Calculated properties

| Crystal | Case | Method | Shortest Re-Re distance within the cluster [Å] | Shortest distance to a surface Ta atom [Å] | Net Bader charge on the cluster [e] | Net Hirshfeld spin moment on the cluster [μB] | Adhesion energy against the free cluster frozen in this shape (positive if bound) [eV] |
|---|---|---|---|---|---|---|---|
| 4-atom Re cluster on bare Ta-terminated θ-TaN(0001) | most stable structure that is 3D or stands on the surface | PBEsol | 2.37 | 2.57 | -1.61 | 0.0 | 16.78 |